DFT results

r2SCAN run on Ag1 Ga2 La1 [Cmcm, no. 63] finished: V/N = 21 Å3/atom
r²SCAN+U run on Ac1 Mg1 O6 Pu1 [P312, no. 149] finished: theoretical energy gap = 1.9 eV